Computed values

| Crystal | Space group | Functional | Calculated band gap [eV] |
|---|---|---|---|
| FeAlGe | P4/nmm | LAK | 0.0 |